Calculated properties

According to DFT (PBEsol), Cd$_\text{Zn}$ in ZnInYS$_3$ (space group No. 63) (1 in 6) has a calculated largest gap near E$_F$ of 1.628 eV and a calculated E$_{gap}$ (HOMO-LUMO) of 1.628 eV. At the DFT (LDA) level, Sn substituting for Al (site 2 of 2) in ScAl2B3N6 (space group Cm) (1 in 6) shows a M$_{tot}$ per cell of 1 μB and a maximum site-projected spin moment of 0.432 μB. According to DFT (r2SCAN), neutral V$_\text{Mo}$ (site 2 of 2) in Mo$_4$W$_3$ (space group No. 139) (35-atom cell) has a D(E) averaged from about 0.4 eV below to about 0.4 eV above E$_F$ of 0.534 states/eV per atom. According to hybrid DFT (HSE06), a neutral Cu vacancy (site 3 of 4) in AuCu3Sn4 (space group P-3m1) (48-atom cell, from the pure elements) (remark: doubtful: it includes the strain energy of another functional's geometry) has a defect formation enthalpy ΔH$_f$ of 0.4 eV. At the rMS-RPBEl level, neutral V$_\text{Pd}$ in Pd$_2$LaCaAs$_2$ (space group No. 164) (24-atom cell, from the pure elements) (remark: doubtful: it includes the strain energy of another functional's geometry) shows a defect formation enthalpy ΔH$_f$ of 1.1 eV. According to DFT (LDA), the (110) surface of Li2BrI (space group I-42d) (6.4 Å film) has an electron affinity of 2.4 eV. At the hybrid DFT (HSE06) level, Be$_2$SbN$_3$ (space group No. 36) shows a calculated band gap E$_g$ of 3.2 eV. At the DFT (PBEsol) level, the (100) surface of URu2Si2 (space group I4/mmm) (6.2 Å film) (remark: not the ground state) shows an avg. NN distance r$_{NN}$ of 2.472 Å, a vertical distance between the film's topmost and bottommost nuclei of 4.235 Å and a shortest nearest-neighbor distance of 2.270 Å. At the r2SCAN+rVV10 level, the (110) surface of Ti2V2Mn (space group I4/mmm) (4.3 Å film) (remark: doubtful) shows a magnetic moment per atom of 0.4 μB per atom. At the hybrid DFT (HSE06) level, a (110)-oriented film of CuPt$_3$ (about 10 Å thick ({100} on the underlying cubic axes), with Ni for the outermost Pt) shows a magnetic moment per atom of 0.4 μB per atom. At the MS-B86bl level, zirconium disilicide (space group No. 15) shows a D(E) averaged from about 0.4 eV below to about 0.4 eV above E$_F$ of 0.257 states/eV per atom. According to optPBE-vdW, GaZn$_2$Sc$_3$ (space group No. 164) has a D(E) averaged from about 0.4 eV below to about 0.4 eV above E$_F$ of 0.748 states/eV per atom. At the HISS level, neutral V$_\text{Bi}$ (site 1 of 2) in Bi$_5$PtSr$_8$ (space group No. 82) (28-atom cell) shows a D(E) averaged from about 0.4 eV below to about 0.4 eV above E$_F$ of 0.173 states/eV per atom. According to hybrid DFT (HSE06), a (110)-oriented film of GaNi$_2$Mg (about 8 Å thick) has a calculated band gap E$_g$ of 0.0 eV. According to EAM (force field), AuCu$_3$Ni$_2$Pt$_6$Co$_4$ (space group No. 1) has a volume per atom of 13 Å^3/atom. According to PET-OMat-S (machine-learned potential), Co$_2$ZrHf$_3$ (space group No. 26) has a Hill shear modulus of 43.29 GPa, a Young's modulus E in the Hill approximation of 116.7 GPa, a Poisson's ratio (Voigt–Reuss–Hill average) of 0.347, a longitudinal sound speed in the polycrystalline material of 4.057 km s⁻¹, an isotropic aggregate V$_S$ of 1.962 km s⁻¹ and a Debye characteristic temperature from elastic data of 249.0 K.